Computed values

| formula | space group | theory | remark | energy of mixing from Ge3Sb2Se3Te3 and Ge3Sb2S3Te3 in the Cm structure [meV/atom] |
|---|---|---|---|---|
| Ge3Sb2SeS2Te3 | Cm | PET-MAD-S 1.6 (machine-learned potential) | doubtful: the cell and its end members may not have kept one structure | -1.401 |